First-principles data

Calculations on HfVGa [P4/nmm, no. 129] with PET-MAD-S 1.6 (machine-learned potential) yield a shear modulus (VRH average) of 42.54 GPa, a Young's modulus (Voigt–Reuss–Hill average) of 115.5 GPa, an elastic modulus C$_{11}$ of 152.7 GPa, an elastic modulus C$_{12}$ of 145.8 GPa, an elastic modulus C$_{13}$ of 91.41 GPa and an elastic modulus C$_{33}$ of 251.6 GPa.

Calculations on Cs4MgAsP [R3m] with DFT (PBEsol) yield a volume of 45 Å^3/atom.